Calculated properties

With PBEsol ΔSCF on r2SCAN geometries, we obtain for the vacancy–Zr complex (V(N)–Zr(Al)) in wurtzite AlN (No. 186) (charge -2, atom: Al with 3 N at 1.97 to 1.98 Å, 1.8 Å from the defect) (remark: such values missed their lab check, which had only other elements) a binding-energy shift of the Al 2p photoemission peak from its position in the defect-free material of -1.90 eV.